{"compound": "Zr4RhGe", "space_group": "I422", "method": "DFT-r2SCAN", "Ge 4p orbital occupancy per atom": 3.1, "mean energy of the filled germanium 4p states measured from the Fermi level [eV]": -3.13}